Simulation summary

cubic Ca<sub>6</sub>GeO<sub>8</sub> (Fm-3m) | DFT-PBEsol | mean electronic relative permittivity 3.661 | long-wavelength refractive index (mean over directions) 1.913 | birefringence (extraordinary less ordinary index) 0.000